Simulation summary

Formula & Symmetry & Case & Method & Remark & Result \\
\hline
SnCoLa & P6$_3$/mmc, No. 194 & - & r2SCAN meta-GGA & - & elastic shear modulus 38 GPa; modulus of elasticity 96 GPa \\
Pd$_4$Fe$_3$W & I4/mmm, No. 139 & - & r2SCAN meta-GGA & - & computed electronic band gap 0.00 eV \\
Au$_2$Bi$_2$YEuCeSrO$_{12}$ & P1, No. 1 & (100) slab & r2SCAN meta-GGA & may be polar & surface formation energy 0.79 J m-2 \\
Na$_2$Rb$_3$SiP$_3$ & Ibam, No. 72 & (031) slab & r2SCAN meta-GGA & may be polar & surface formation energy 0.26 J m-2 \\
NbGaO$_3$ & Fd-3m, No. 227 & - & r2SCAN meta-GGA & - & volume per atom 14.4 Å^3/atom \\
Co$_3$CuO$_4$ & P-4m2, No. 115 & - & r2SCAN+U & - & formation energy from the elements -1.11 eV/atom \\
NiZnSb$_2$S$_5$ & Pbcm, No. 57 & - & r2SCAN+rVV10 & - & net spin moment 0.00 μ_B/atom \\
AgInSe$_2$O$_8$ & C2/m, No. 12 & - & r2SCAN meta-GGA & - & formation energy from the elements -0.88 eV/atom \\
MoAl$_2$O$_6$ & P4$_2$/mnm, No. 136 & - & r2SCAN meta-GGA & - & computed smallest direct gap 1.22 eV \\
MoAsO$_4$ & Pna2$_1$, No. 33 & - & r2SCAN+U & - & volume per atom 13.1 Å^3/atom \\
elpasolite Rb2KScF6 & Fm-3m & - & r2SCAN meta-GGA & - & calculated density 3.34 g/cm^3; cohesive energy E$_c$ 4.72 eV/atom \\
V2NiCu & I4/mmm & - & r2SCAN meta-GGA & - & formation energy from the elements -0.03 eV/atom \\
La4SbO4I & P2/m & (11-1) surface & r2SCAN+D4 & - & valence band maximum below the vacuum level 3.40 eV \\
GeV2S5 & P21/m & - & r2SCAN+rVV10 & the magnetic order is undecided & net spin moment 0.00 μ_B/atom \\
Sc7N & P-3m1 & - & r2SCAN meta-GGA & - & calculated density 3.19 g/cm^3; decomposition energy (negative if stable) 15 meV atom⁻¹; cohesive energy E$_c$ 4.66 eV/atom; total density of states (TDOS) at E$_F$ 0.65 per eV per atom \\
Rb7Li5Cd3Mn2Fe2Se14 & F222 & - & r2SCAN+rVV10 & - & formation energy from the elements -1.15 eV/atom \\
TiSiOF$_6$ & P2$_1$/c, No. 14 & - & r2SCAN+rVV10 & - & calculated density 3.27 g/cm^3; decomposition energy (negative if stable) 103 meV atom⁻¹; cohesive energy E$_c$ 5.38 eV/atom \\
LaCa$_2$Se & P4/nmm, No. 129 & - & r2SCAN meta-GGA & - & compression modulus 31 GPa \\
MoMn$_2$O$_6$ & P-1, No. 2 & - & r2SCAN+U & - & volume per atom 11.2 Å^3/atom \\
AlPO$_2$S$_2$ & P4$_2$/m, No. 84 & - & r2SCAN+rVV10 & - & net spin moment 0.00 μ_B/atom \\
Sc$_2$PdO$_4$ & P2/c, No. 13 & - & r2SCAN meta-GGA & - & calculated density 4.93 g/cm^3; decomposition energy (negative if stable) 127 meV atom⁻¹; cohesive energy E$_c$ 6.16 eV/atom \\
A15 Cr$_3$Ge & - & - & DFT (PBEsol) & - & net spin moment 0.00 μ_B/atom \\
FeCoLi$_4$S$_4$ & Pc, No. 7 & - & r2SCAN meta-GGA & - & formation energy from the elements -1.03 eV/atom \\
Sr2O(O3) & P42 & - & r2SCAN meta-GGA & - & net spin moment 0.00 μ_B/atom \\